Simulation summary

compound, space group, case, method, result
AlNi2CaAs, I-4m2, -, LAK, density of states within about 0.2 eV of the Fermi level 0.503 states/eV per atom
ordered NiSi0.5Ge0.5, Fm-3m, under 12 GPa pressure, DFT (PBEsol), density of states within about 0.2 eV of the Fermi level 0.350 states/eV per atom; mean Fermi velocity 6.667 10⁵ m/s